Formula  Theory  Remark  Adsorption energy of the atom from vacuum, after it has incorporated into or reconstructed the surface [eV]
single Y adatom on clean InP(110)  r2SCAN+rVV10  this method missed its lab check on metal adatoms; a lower site may have been missed; one such structure, met by chance  -4.998
a single Co adatom on Cu(111) with Zr in a quarter of its top layer  r2SCAN+rVV10  this method missed its lab check on metal adatoms; functionals disagree on its spin; the added element's arrangement is assumed; one such structure, met by chance  -4.203